First-principles data

r2SCAN predicts that Cd2Hg2ZnTe5 (I-4m2) has a harmonic mean of the directional hole effective masses of 0.114 m0.